First-principles data

1. TaMo2MnRu2 in I4/mmm: DFT-PBEsol bulk modulus K 280 GPa
2. V3Te in Pm-3n: PET-OMat-S (machine-learned potential) bulk modulus K 155 GPa
3. ZnSnAsSb in Cc: DFT-PBEsol bulk modulus K 54 GPa
4. YRuSi in P4/nmm: DFT-PBEsol bulk modulus K 113 GPa
5. B5N4P in I-4m2: GFN1-xTB (tight binding) bulk modulus K 315 GPa
6. Cs4Na4Tl4BiSb3 in R3m: PET-MAD-S 1.6 (machine-learned potential) bulk modulus K 14 GPa
7. Mg2Cd2S3Se in Pmmm: DFT-r2SCAN bulk modulus K 79 GPa
8. CsHgFCl2 in P21/m: SevenNet-l3i5 (machine-learned potential) bulk modulus K 9 GPa
9. Cr3Au5 in Cmmm: DFT-PBEsol (remark: not the ground state) bulk modulus K 138 GPa
10. BaPd2Ag4 in I4/mmm: SevenNet-l3i5 (machine-learned potential) bulk modulus K 88 GPa
11. AcZnAsO in P4/nmm: MACE-MPA-0 (machine-learned potential) bulk modulus K 71 GPa
12. La4InTe3 in I4/mmm: MACE-MPA-0 (machine-learned potential) bulk modulus K 48 GPa
13. MgIrNiGa in F-43m: DFT-PBEsol bulk modulus K 169 GPa
14. Co9B2CSn3 in P-3m1: PET-OMat-S (machine-learned potential) bulk modulus K 194 GPa
15. Fe6Mn2Co in R-3: DFT-PBEsol bulk modulus K 233 GPa
16. Cs5KH4F2 in C2/m: DFT-r2SCAN bulk modulus K 13 GPa
17. TiV3B4 in Cm: MACE-MPA-0 (machine-learned potential) bulk modulus K 285 GPa
18. V3Pd6CuAg2 in Cmmm: PET-MAD-S 1.6 (machine-learned potential) bulk modulus K 148 GPa
19. La4AgAl in P4/mmm: MACE-MPA-0 (machine-learned potential) bulk modulus K 35 GPa
20. V7Ge in I4/mmm: PET-MAD-S 1.6 (machine-learned potential) bulk modulus K 170 GPa
21. RbCuMnTeS in C2221: PET-OMat-S (machine-learned potential) (remark: not the ground state) bulk modulus K 26 GPa
22. Ti6AlSnC2 in Fm-3m: DFT-r2SCAN bulk modulus K 161 GPa
23. Ga13CN in R3m: PET-OMat-S (machine-learned potential) bulk modulus K 59 GPa
24. CsTiTeSe in Cc: PBE0 bulk modulus K 12 GPa
25. Ca6SeTe5 in C2/m: MACE-MPA-0 (machine-learned potential) bulk modulus K 37 GPa
26. Mg3CdHf4Pt6 in Pm: PET-MAD-S 1.6 (machine-learned potential) bulk modulus K 128 GPa
27. La2Pd2Cu in Immm: PET-OMat-S (machine-learned potential) bulk modulus K 73 GPa
28. Ba2ZrMnO6 in Fm-3m: DFT-HSE06 (remark: not the ground state) bulk modulus K 175 GPa
29. ScSeS in C2/m: DFT-PBEsol bulk modulus K 54 GPa
30. Sc2Co2GeSi in P4mm: DFT-PBEsol bulk modulus K 127 GPa
31. Y5PtZn4 in P4/mmm: DFT-PBEsol bulk modulus K 75 GPa
32. B4AsP3 in P-43m: MACE-MPA-0 (machine-learned potential) bulk modulus K 174 GPa